Simulation summary

amorphous InGaZnO4 (cooled at 3 K/ps), O atom (bonded to 1 In, 2 Ga and 1 Zn; 3.74 Å from the defect) at an O vacancy holding one H (charge -1; as H on metal; the missing O was bonded to 3 In; nearest metals In at 1.6 Å, In at 2.1 Å, In at 2.2 Å, Ga at 2.9 Å and Ga at 3.5 Å)
functional: DFT (r2SCAN)
remark: not checked against measurements; a learned potential made the glass; metals trap two of the electrons, and in HSE06 such forms are almost never as stable as charge +1; without the cell's charged background, about 0.2 eV higher per unit of positive charge; with the core hole its sign may differ
initial-state ΔBE(O 1s) vs. the O mean in the defect-free film: 0.51 eV
ΔE$_{B}$(O 1s, initial state) with respect to the same site in the defect-free cell: 0.04 eV

amorphous 4:2:3 indium-gallium-zinc oxide, O atom (bonded to 3 In and 1 Zn; 2.97 Å from the defect) at an O vacancy holding one H (charge -1; as H on metal; the missing O was bonded to 1 In, 1 Ga and 2 Zn; nearest metals Zn at 1.6 Å, In at 2.0 Å, In at 2.2 Å, Zn at 2.3 Å and Ga at 3.0 Å)
functional: DFT (r2SCAN)
remark: not checked against measurements; a learned potential made the glass; it may ionize in a larger cell; metals trap two of the electrons, and in HSE06 such forms are almost never as stable as charge +1; without the cell's charged background, about 0.2 eV higher per unit of positive charge; with the core hole its sign may differ
initial-state ΔBE(O 1s) vs. the O mean in the defect-free film: 0.24 eV
ΔE$_{B}$(O 1s, initial state) with respect to the same site in the defect-free cell: 0.14 eV

amorphous 3:1:1 indium-gallium-zinc oxide, O atom (bonded to 2 In and 2 Zn; 3.17 Å from the defect) at an O vacancy (charge 0; the missing O was bonded to 4 In; nearest metals In at 1.9 Å, In at 2.0 Å, In at 2.6 Å, In at 2.6 Å and In at 3.6 Å)
functional: DFT (r2SCAN)
remark: not checked against measurements; a learned potential made the glass; with the core hole its sign may differ
initial-state ΔBE(O 1s) vs. the O mean in the defect-free film: -0.02 eV
ΔE$_{B}$(O 1s, initial state) with respect to the same site in the defect-free cell: -0.01 eV

amorphous 1:3:2 indium-gallium-zinc oxide, O atom (bonded to 1 In and 2 Ga; 2.53 Å from the defect) at interstitial H (charge +1; as a hydroxyl; nearest metals Zn at 2.4 Å, Ga at 2.4 Å, In at 2.7 Å, Zn at 3.1 Å and In at 3.1 Å)
functional: DFT (r2SCAN)
remark: not checked against measurements; a learned potential made the glass; without the cell's charged background, about 0.2 eV higher per unit of positive charge; with the core hole its sign may differ
initial-state ΔBE(O 1s) vs. the O mean in the defect-free film: -0.42 eV
ΔE$_{B}$(O 1s, initial state) with respect to the same site in the defect-free cell: 0.00 eV

amorphous 10:1:1 indium-gallium-zinc oxide, O atom (bonded to 3 In; 3.00 Å from the defect) at an O vacancy (charge 0; the missing O was bonded to 3 In; nearest metals In at 1.8 Å, In at 2.3 Å, In at 2.3 Å, In at 3.1 Å and In at 3.6 Å)
functional: DFT (r2SCAN)
remark: not checked against measurements; a learned potential made the glass; it may ionize in a larger cell; with the core hole its sign may differ
initial-state ΔBE(O 1s) vs. the O mean in the defect-free film: -0.08 eV
ΔE$_{B}$(O 1s, initial state) with respect to the same site in the defect-free cell: 0.14 eV

amorphous 2:1:2 indium-gallium-zinc oxide, O atom (bonded to 2 In and 2 Zn; 2.94 Å from the defect) at an O vacancy holding one H (charge -1; as H on metal; the missing O was bonded to 3 In and 1 Ga; nearest metals Ga at 1.6 Å, In at 2.2 Å, In at 2.4 Å, In at 2.5 Å and Ga at 3.4 Å)
functional: DFT (r2SCAN)
remark: not checked against measurements; a learned potential made the glass; the structure isn't a minimum in HSE06; it may ionize in a larger cell; metals trap two of the electrons, and in HSE06 such forms are almost never as stable as charge +1; without the cell's charged background, about 0.2 eV higher per unit of positive charge; with the core hole its sign may differ
initial-state ΔBE(O 1s) vs. the O mean in the defect-free film: 0.16 eV
ΔE$_{B}$(O 1s, initial state) with respect to the same site in the defect-free cell: 0.00 eV

amorphous 2:1:1 indium-gallium-zinc oxide, O atom (bonded to 3 In and 1 Ga; 3.84 Å from the defect) at interstitial H (charge -1; as H on metal; nearest metals Ga at 1.6 Å, In at 2.1 Å, Ga at 2.9 Å, Ga at 3.3 Å and Ga at 3.7 Å)
functional: DFT (r2SCAN)
remark: not checked against measurements; a learned potential made the glass; usually not the lowest form at this charge; includes a lasting rearrangement of the glass; without the cell's charged background, about 0.2 eV higher per unit of positive charge; with the core hole its sign may differ
initial-state ΔBE(O 1s) vs. the O mean in the defect-free film: 0.43 eV
ΔE$_{B}$(O 1s, initial state) with respect to the same site in the defect-free cell: -0.03 eV

amorphous 1:3:6 indium-gallium-zinc oxide, O atom (of a hydroxyl; neighbours Zn at 1.94 Å (which has 4 O), Zn at 2.03 Å (5 O), Zn at 2.07 Å (4 O); H at 1.020 Å; 1.02 Å from the defect) at interstitial H (charge +1; as a hydroxyl; nearest metals Zn at 2.2 Å, Zn at 2.4 Å, Zn at 2.4 Å, Ga at 2.6 Å and Zn at 2.8 Å)
functional: DFT (r2SCAN)
remark: not checked against measurements; a learned potential made the glass; includes a lasting rearrangement of the glass; without the cell's charged background, about 0.2 eV higher per unit of positive charge; with the core hole its sign may differ
initial-state ΔBE(O 1s) vs. the O mean in the defect-free film: 0.74 eV
ΔE$_{B}$(O 1s, initial state) with respect to the same site in the defect-free cell: 1.60 eV

amorphous In-Ga-Zn oxide (In:Ga:Zn = 1:4:1), O atom (bonded to 2 In and 1 Ga; 3.68 Å from the defect) at interstitial H (charge +1; as a hydroxyl; nearest metals Ga at 2.4 Å, Ga at 2.6 Å, In at 2.6 Å, Ga at 2.8 Å and Ga at 2.9 Å)
functional: DFT (r2SCAN)
remark: not checked against measurements; a learned potential made the glass; includes a lasting rearrangement of the glass; without the cell's charged background, about 0.2 eV higher per unit of positive charge; with the core hole its sign may differ
initial-state ΔBE(O 1s) vs. the O mean in the defect-free film: -0.47 eV
ΔE$_{B}$(O 1s, initial state) with respect to the same site in the defect-free cell: -0.42 eV

amorphous indium-gallium oxide (1:2 In:Ga), O atom (bonded to 1 In and 3 Ga; to 3 Ga without the defect; 3.74 Å from the defect) at an O vacancy (charge 0; the missing O was bonded to 1 In and 2 Ga; nearest metals Ga at 1.4 Å, Ga at 2.0 Å, In at 2.1 Å, Ga at 3.4 Å and Ga at 3.4 Å)
functional: DFT (r2SCAN)
remark: not checked against measurements; a learned potential made the glass; with the core hole its sign may differ
initial-state ΔBE(O 1s) vs. the O mean in the defect-free film: 0.01 eV
ΔE$_{B}$(O 1s, initial state) with respect to the same site in the defect-free cell: 0.06 eV

amorphous In-Zn oxide (In:Zn = 1:3), O atom (bonded to 1 In and 4 Zn; 2.73 Å from the defect) at interstitial H (charge -1; as H on metal; nearest metals Zn at 1.7 Å, Zn at 1.7 Å, Zn at 2.9 Å, In at 2.9 Å and Zn at 3.1 Å)
functional: DFT (r2SCAN)
remark: not checked against measurements; a learned potential made the glass; usually not the lowest form at this charge; without the cell's charged background, about 0.2 eV higher per unit of positive charge; with the core hole its sign may differ
initial-state ΔBE(O 1s) vs. the O mean in the defect-free film: 0.02 eV
ΔE$_{B}$(O 1s, initial state) with respect to the same site in the defect-free cell: -0.32 eV

amorphous 4:1:1 indium-gallium-zinc oxide, O atom (neighbours Ga at 1.89 Å (which has 4 O), Zn at 2.08 Å (4 O), In at 2.14 Å (6 O), In at 2.40 Å (6 O)), melt-quench model no. 3, without defects
functional: DFT (r2SCAN)
remark: not checked against measurements; a learned potential made the glass
initial-state ΔBE(O 1s) vs. the O mean in the defect-free film: 0.90 eV

amorphous 1:2:1 indium-gallium-zinc oxide, O atom (bonded to 1 In and 2 Ga; 3.32 Å from the defect) at an O vacancy (charge 0; the missing O was bonded to 3 In and 1 Ga; nearest metals In at 1.3 Å, Ga at 2.0 Å, In at 2.4 Å, In at 2.5 Å and Zn at 3.1 Å)
functional: DFT (r2SCAN)
remark: not checked against measurements; a learned potential made the glass; with the core hole its sign may differ
initial-state ΔBE(O 1s) vs. the O mean in the defect-free film: 0.28 eV
ΔE$_{B}$(O 1s, initial state) with respect to the same site in the defect-free cell: -0.18 eV

amorphous 3:1:2 indium-gallium-zinc oxide, O atom (bonded to 2 In and 1 Ga; 3.21 Å from the defect) at an O vacancy holding one H (charge +1; as H on metal; the missing O was bonded to 3 In and 1 Zn; nearest metals Zn at 2.0 Å, In at 2.2 Å, In at 2.5 Å, In at 2.5 Å and In at 3.6 Å)
functional: DFT (r2SCAN)
remark: not checked against measurements; a learned potential made the glass; without the cell's charged background, about 0.2 eV higher per unit of positive charge; with the core hole its sign may differ
initial-state ΔBE(O 1s) vs. the O mean in the defect-free film: -0.33 eV
ΔE$_{B}$(O 1s, initial state) with respect to the same site in the defect-free cell: 0.23 eV